Q: What does PBEsol give for a (110) slab of Ba2LiOsO6 (Fm-3m) (thickness t = 5.7 Å)?
A: The N(E) within ~0.2 eV of EF is 0.548 states/eV per atom.

Q: What does r2SCAN give for a (010) slab of Li3AlGa2S3Se3 (Cm) (thickness t = 16.5 Å)?
A: The mean nearest-neighbor separation is 2.410 angstrom, the geometric slab thickness excluding atomic radii is 15.31 angstrom and the min. internuclear distance is 2.273 angstrom.

Task: estimate the MACE-MPA-0 (machine-learned potential) result for a (11-20) slab of europium digermanide (P6/mmm) (thickness t = 8.8 Å).
Answer: surface energy σ 0.49 J m-2

Q: What does PBEsol give for LiBi (P4/mmm)?
A: The mean atomic volume is 23.1 Å³ per atom.

Q: What does LDA (VWN) give for W2Ta (P-3m1)?
A: The N(E) within ~0.2 eV of EF is 0.443 states/eV per atom and the avg. Fermi velocity vF is 7.424 10⁵ m/s.

Task: estimate the PBE result for chlorine on the oxygen site (Cl_O) (next to 2 W) in WReO6 (P4/mmm) (16.7% Cl-doped).
Answer: N(E) within ~0.4 eV of EF 0.405 states/eV per atom

Q: What does PBE give for a neutral Ga vacancy (site 4 of 4) in Ga4AlAs5 (Cm) (30-atom cell)?
A: The mean outward relaxation of the nearest neighbours around the defect is -0.219 angstrom and the maximum host-atom displacement is 0.258 angstrom.

Q: What does LDA give for YCdInO4 (R3m)?
A: The a-axis lattice constant is 3.567 angstrom and the c-axis length is 27.68 angstrom.

Q: What does LDA give for manganese sulphate (Cmcm)?
A: The net magnetic moment μ is 0.83 μ_B/atom.

Q: What does r2SCAN give for a (100) slab of Ti2IrNiSi2 (Pmn21) (thickness t = 7.4 Å)?
A: The surface energy σ is 2.63 J m-2.

Task: estimate the PBE result for a (10-10) slab of YAgPb (P-62m) (thickness t = 6.5 Å) (remark: doubtful).
Answer: N(E) within ~0.2 eV of EF 0.379 states/eV per atom

Task: estimate the PBE+D3(BJ) result for a (11-20) slab of KO3Br (R3m) (thickness t = 12.1 Å).
Answer: electron affinity χ 2.51 eV